[r²SCAN with semicore states] amorphous In-Ga oxide (In:Ga = 1:5), O atom (bonded to 3 Ga at 1.83 to 1.86 Å), defect-free, quenched sample 8 (remark: such values missed their lab check; a learned potential made the glass): quadrupole coupling C_Q of ¹⁷O = 5.06 MHz
[r²SCAN+rVV10] Ti-doped monoclinic ZrO2 (P21/c) with 12.5% of cation sites substituted, εxx = εyy = +2% referred to the polar phase's (001) plane, this phase's own lowest-energy orientation, one SQS realization, Zr28Ti4O64: mean bond length of Ti = 2.001 Å
[HISS] Au_Si–H near the interface of HfO2/SiO2 on Si0.75Ge0.25(001) biaxially strained to Si, 3.0 Å inside Si0.75Ge0.25 from interface 1, the top Si0.75Ge0.25 (001) surface capped by SiO2 (remark: one site in one model; not checked against measurements): binding energy (positive if bound) relative to a free H atom (Fermi level at the CBM of Si0.75Ge0.25) = 2.02 eV
[r²SCAN+rVV10 on rescaled r²SCAN geometries] Ti5Si3 (titanium silicide) (space group P63/mcm, no. 193), V_Si–S complex, S adjacent to 9 Ti and 2 Si (remark: not checked against measurements): binding energy of interstitial S to the vacancy (positive if they attract, without zero-point energy) = 1.85 eV, binding energy of interstitial S to the vacancy (positive if they attract, with zero-point energy from r2SCAN) = 1.87 eV
[HSE06 on r²SCAN geometries] amorphous In-Ga mixed oxide with a molar In-to-Ga ratio of 1:1, In atom (bonded to 6 O; to 5 O without the defect; 3.46 Å from the defect) at an O vacancy (charge 0; the missing O was bonded to 1 In and 2 Ga; nearest metals In at 1.3 Å, Ga at 1.6 Å, In at 3.5 Å, Ga at 3.5 Å and Ga at 3.5 Å) (remark: such values missed their lab check, which had only other elements; a learned potential made the glass; includes a lasting rearrangement of the glass): quadrupole coupling C_Q of ¹¹⁵In = 268 MHz
[HSE06 at r²SCAN's lattice] C-type O3Y2, complex formed by a H interstitial and a Ge substitutional on Y (H_{i}–Ge_{Y}), charge 0, C1 symmetry, local vibrational mode: the 3rd highest of 3, a bend or wag of H across its bond to O: harmonic wavenumber = 763 cm-1
[ωB97M-V/SMD//B3LYP-D4] transition state in the aqueous oxidation of the Ge-Si bond of GeH2(SiH3)-SiH3 (a cluster model of SiGe) by Br2, 3 further explicit waters, etchant at 1 mol/L, one-step oxidation; at this point: Ge-Br forms, Si-Br forms, Ge-Si breaks and Br-Br breaks: Ge-Si Wiberg bond order (bond to the leaving group) = 0.61, intrinsic atomic orbital charge on the central Ge = 0.14 e, intrinsic atomic orbital charge on the leaving Si = 0.53 e, Ge-Br Wiberg bond order (forming bond) = 0.32
[HSE06 hybrid DFT] diamond cubic Si (space group Fd-3m), As on Si's site next to Pt on Si's site, net spin 1 μB at charge 0 and 2 μB at charge -1 (remark: the spin is unsure): mass-weighted displacement ΔQ between the charge states (0/-1) = 1.55 amu^½ Å, largest displacement of an atom between the charge states (0/-1) = 0.09 Å
[HSE06 on r²SCAN+rVV10 geometries] polar orthorhombic (Pca21) HfO2 with La on 3.12% of the cation sites and V on 3.12% of the cation sites, stress-free, one quasi-random Hf30LaVO64 cell, uniform polarization reversal with the polar and spacer layers swapping roles (remark: another path to the same state is lower): calculated band gap (at the transition state) = 3.5 eV
[HSE06-D3(BJ)//r²SCAN+rVV10] a-SiO2 (1.4 free OH nm⁻²), etch step (*O)3Si(OH) + HF(g) + NH3(g) → (*O)3SiF + H2O(g) + NH3(g) (HF replacing OH, with NH3 as the proton's relay), reaction site: Si, initial bonds to O: 1.62, 1.63, 1.65 and 1.66 Å, bond broken: 1.62 Å, cell area: 1.45 nm² (remark: one patch of a glass that a learned potential made; one site of one small amorphous model; the surface is metastable, as it has a lower form): calculated gap of the thin slab with its surface states (before the step) = 6.89 eV, highest occupied level of the slab (before the step, relative to vacuum) = -8.95 eV, lowest unoccupied level of the slab (before the step, relative to vacuum) = -2.05 eV, calculated gap of the thin slab with its surface states (after the step, with any gaseous product gone) = 6.88 eV, highest occupied level of the slab (after the step, with any gaseous product gone, relative to vacuum) = -9.01 eV, lowest unoccupied level of the slab (after the step, with any gaseous product gone, relative to vacuum) = -2.13 eV
[r²SCAN on HSE06 geometries] h-BN (space group P63/mmc, no. 194), complex formed by a N vacancy and a Si substitutional on B (V_{N}–Si_{B}), at the measured lattice, charge +1, spin 1/2, about C2 symmetry, nucleus: B with 3 N at 1.43 to 1.44 Å, 2.45 Å from the atom with the most spin, mean of 2 alike: quadrupole coupling eQVzz/h of ¹¹B = 3.74 MHz, net spin on the atom (in its Voronoi cell) = 0.013 electrons
[r²SCAN ΔSCF on r²SCAN+rVV10 geometries] bare β-Si3N4(0001), C atom (in C2F3; bonded to 2 F and C, and to Si of the surface) of reacted hexafluorobutadiene (split into C2F3 (on N and Si), C2F2 (on N and Si) and F (on Si)), coverage 0.67 per nm² (remark: its lab check passed, but had no case like this; the surface is metastable, as it has a lower form; other products may be lower; less sure, as electrons probably drifted into a level that the hole pulls down): core-level C 1s binding energy (from the vacuum level of the adsorbate-free surface, calibrated to one measured line) = 294.54 eV
[HSE06 hybrid DFT] ordered Mg0.5Zn0.5O (space group Pmc21, no. 26), B interstitial (B_{i}), alloy with ordered site occupancies (remark: a lower state may be missing; this method missed its lab check): highest stable charge = 3 e, lowest stable charge = 0.00 e
[PBEsol on HSE06 geometries] 4H-SiC (space group P63mc), Al on Si's site next to B on Si's site, 4H polytype, charge -1, spin 1/2, on the hexagonal site of Si and the quasi-cubic site of Si, about Cs symmetry, nucleus: C with 4 Si at 1.88 to 1.89 Å, 2.95 Å from the atom with the most spin: isotropic ¹³C hyperfine coupling a = 9.74 MHz, axial ¹³C hyperfine coupling b (A∥ = a + 2b) = 4.04 MHz, net spin on the atom (in its Voronoi cell) = 0.038 electrons
[r²SCAN+rVV10//rev-vdW-DF2] reaction Ti(NH2)Cp2* → TiCp2* + NH2* on N/Ti-terminated TiN(100) (remark: the same calculation in rev-vdW-DF2 missed its lab check): activation barrier from the adsorbed reactant = 1.64 eV
[HSE06 hybrid DFT] HfZrO4 (space group Pc), Sr on Hf's site next to W on Hf's site, polar orthorhombic phase, Hf and Zr in alternate (001) planes, charge +1, spin 1/2, about C1 symmetry, nucleus: Zr with 7 O at 2.02 to 2.33 Å, 2.1 Å from the atom with the most spin (remark: this charge is never the stable one): quadrupole coupling eQVzz/h of ⁹¹Zr = -18.6 MHz, field-gradient asymmetry η = 0.40, net spin on the atom (in its Voronoi cell) = -0.013 electrons, net s spin on the atom (in its PAW sphere) = -0.003 electrons, net p spin on the atom (in its PAW sphere) = -0.001 electrons, net d spin on the atom (in its PAW sphere) = -0.010 electrons
[r²SCAN+rVV10] AlN(10-10), with one OH on each top Al and one H on each top N, band of the O-H stretch of weakly hydrogen-bonded OH bonded to Al (3 modes per cell) at the reacting site before the step O-H* + SiMe3(NMe2) → O-SiMe3* + HNMe2, 0.9 nm² cell (remark: not checked against measurements): infrared intensity (per cell, field normal to the surface) = 42 km/mol
[G0W0@ωB97X-D3(BJ)//ωB97X-D3(BJ)] gaseous ReOF3, name: trifluorooxorhenium (remark: not checked against measurements): binding energy of occupied level 1 (counted from the highest, with levels of like energy grouped) = 10.4 eV, binding energy of occupied level 2 (counted from the highest, with levels of like energy grouped) = 10.6 eV, binding energy of occupied level 3 (counted from the highest, with levels of like energy grouped) = 14.5 eV, binding energy of occupied level 4 (counted from the highest, with levels of like energy grouped) = 14.5 eV, binding energy of occupied level 5 (counted from the highest, with levels of like energy grouped) = 14.9 eV, binding energy of occupied level 6 (counted from the highest, with levels of like energy grouped) = 15.2 eV
[harmonic transition-state theory on optB88-vdW//rev-vdW-DF2] the reaction SiH2I2* → SiH2I* + I* on Si-terminated MnP-type RhSi(011) (axes b < a < c) precovered with 4.4 CH2CHCH2 per nm², 1.58 nm² cell (remark: the same calculation in rev-vdW-DF2 missed its lab check on clean surfaces' barriers; the layer rearranges into a higher form than its reference, and a lower one may exist; a lower path may have been missed; the saddle is mainly another motion than the bond's breaking): log10 of the forward rate constant in s⁻¹ (200 °C) = -11.3, log10 of the forward rate constant in s⁻¹ (300 °C) = -7.2, log10 of the forward rate constant in s⁻¹ (400 °C) = -4.3, log10 of the backward rate constant in s⁻¹ (300 °C, per site at unit coverages) = -6.8, log10 of the reaction probability per collision from the gas (300 °C, if the layer doesn't block it) = -18.9
[r2SCAN meta-GGA] amorphous In-Ga oxide (In:Ga = 1:2), Ga atom (bonded to 4 O and 1 H; to 5 O without the defect; 1.79 Å from the defect) at an O vacancy holding one H (charge -1; as H on metal; the missing O was bonded to 1 In and 3 Ga; nearest metals Ga at 1.4 Å, Ga at 2.0 Å, Ga at 2.3 Å, In at 3.1 Å and Ga at 3.3 Å) (remark: not checked against measurements; a learned potential made the glass; metals trap two of the electrons, and in HSE06 such forms are almost never as stable as charge +1; without the cell's charged background, about 0.2 eV higher per unit of positive charge; with the core hole its sign may differ): initial-state Ga 1s binding-energy shift (relative to its element's mean in the defect-free film) = -0.07 eV, initial-state Ga 1s binding-energy shift (relative to the same atom without the defect) = 0.23 eV
[LDA on r²SCAN+rVV10 geometries] freestanding (001)-oriented HfO2 thin film 2 cation layers thick, cut from the ferroelectric orthorhombic Pca2_1 phase, polar axis along c, 1×2 cell, 1 O²⁻ moved from the negative to the positive face per 52 Å² cell, face polarity as cut (remark: not checked against measurements; the film left that phase as it relaxed, and what it became depends on the search; rough, as the bare film leaves this phase): energy change from the bare film (per pair of charges put on the faces, negative if favorable) = -1.271 eV
[ωB97M-V/C-PCM//B3LYP-D4] acid-promoted Si-C bond cleavage of SiF3-C6H5 by H3O⁺ in aqueous solution, a cluster model for as-deposited and plasma-treated low-k dielectrics, plus 3 explicit H2O, etchant conc. 1 M, proceeding associatively (remark: this method missed its lab check; the change with temperature is unreliable; probably too high, as the hydronium must stay beside the bond): log10 of the Eyring rate per bond in s⁻¹ (80 °C, 1 mol/L of etchant) = -12.4, log10 of the Eyring rate per bond in s⁻¹ (160 °C, 1 mol/L of etchant) = -9.7
[r²SCAN on HSE06 geometries] monoclinic O2Zr, complex formed by an O vacancy and a Ti substitutional on Zr (V_{O}–Ti_{Zr}), charge +1, spin 1/2, on the O site with 3 Zr at a mean 2.09 Å, about C1 symmetry, nucleus: Ti with 6 O at 1.95 to 2.33 Å, part of the defect and with the most spin: net spin on the atom (in its Voronoi cell) = 0.806 electrons
[rev-vdW-DF2 on r²SCAN+rVV10 geometries] ZnSnO3 in the amorphous state, reaction Zn-O + NH3 → Zn-NH2 + H-O of one molecule with one Zn-O bond, single representative site, bond length 2.1 Å, nearest neighbors 6 O for the attacked Zn and 3 Zn and 1 Sn for the leaving O, whose other bonds lie at 89°, 107° and 148° to the breaking bond (remark: not checked against measurements; a learned potential made the glass; other bonds change too; the search is unsure in glasses with a metal; the energy may include a settling of the glass): energy of the molecule beside the bond before it reacts (relative to the free gas and the empty glass) = 1.38 eV
[r²SCAN+rVV10//rev-vdW-DF2] reaction AlH3(N(CH3)3)* → AlH2(N(CH3)3)* + H* on Al-terminated Al3Ta(110) precovered with 7.2 Cl per nm², cell cross-section 1.4 nm^2 (remark: the same calculation in rev-vdW-DF2 missed its lab check on clean surfaces' barriers; the surface itself rearranges; an adsorbed state may be short-lived; the layer has a lower arrangement that the search missed; may include a further rebuilding of the surface): activation barrier from the adsorbed reactant = 0.16 eV
[PBEsol + Landauer transport] C at the Σ3 (111)[1-10] symmetric tilt grain boundary (coherent twin) in fcc Rh, interstitial, 3.2 solute atoms per nm² (remark: the same calculation in r2SCAN missed its lab check on pure metals' clean boundaries; the solute hardly binds there; the solute's site lies off the boundary plane; may not be converged): specific resistance added to the clean boundary's = 0.0845 fΩ m², specific resistance = 0.162 fΩ m², mean electron reflection probability = 26.3 %, Landauer conductance per area = 1.620 ×10¹⁵ S/m²
[r²SCAN with HSE06 band edges] InAl3P4 (space group P-43m), Zr on Al's site, an ordered alloy, with the pure elements as reservoirs (remark: not checked against measurements): formation energy with Fermi level in mid gap = 0.46 eV, most stable charge with Fermi level in mid gap = 1 e
[rev-vdW-DF2//r²SCAN+rVV10] bare amorphous Al2O3, etch step *OH + *OH → *O + H2O(g) (H2O forming from OH and a neighbouring OH; once the site has reacted with 2 HCl), at a site with one O that starts bonded to H at 0.97, Al at 1.85, Al at 1.88 and Al at 2.40 Å, whose 0.97 Å bond breaks, 1.11 nm² cell (remark: not checked against measurements; includes a rearrangement after desorption; one patch of a glass that a learned potential made): desorption energy of the gaseous product = 0.84 eV
[DFT (PBEsol)] antipolar Pbca-HfO2 with 6.25% of the host cations replaced by lanthanum and 1.56% of the oxygen sites left vacant to compensate, εxx = εyy = +1% referred to the polar phase's (001) plane, this phase's own lowest-energy orientation, one SQS realization, Hf30La2O63 (remark: not checked against measurements): energy relative to the polar Pca21 film = -12.1 meV per formula unit
[rev-vdW-DF2] bare (111)-oriented nickel surface, ordered monolayer of the phosphonic acid C18H39O3P (R-PO(OH)2 → RPO3* + H2, R = octadecyl), 4.81 molecules/nm², 1 per cell: number of gauche bonds in the tails = 0 per cell, mean number of bonds to the surface = 4 per molecule, mean bond length from the molecule's O to the surface's Ni = 1.98 Å
[DFT (PBEsol)] amorphous InGaZnO4 with 6.9 OH per nm², band of the Mo-O stretch of O bonded to Mo (one mode per cell) at the reacting site after the step O-MoO2Cl* + H2O → O-MoO2(OH)* + HCl (earlier: MoO2Cl2 binds at O-H and loses Cl as HCl), 1.2 nm² cell (remark: not checked against measurements; one small patch, and a learned potential made the glass; the product may have lower forms; rough, from few k-points): infrared intensity (per cell, summed over both in-plane directions) = 780 km/mol
[harmonic transition-state theory on optB88-vdW//rev-vdW-DF2] the reaction SiCl* + H* → HCl* + Si* on Ni-terminated δ-Ni2Si(100) (axes b < a < c) precovered with 15.3 Si per nm², 1.05 nm² cell (remark: the same calculation in rev-vdW-DF2 missed its lab check on clean surfaces' barriers; the surface itself rearranges; the barrier may be too high, as the path starts above the reactants' lowest state): log10 of the forward rate constant in s⁻¹ (200 °C, per site at unit coverages) = -5.2, log10 of the forward rate constant in s⁻¹ (300 °C, per site at unit coverages) = -1.9, log10 of the forward rate constant in s⁻¹ (400 °C, per site at unit coverages) = 0.4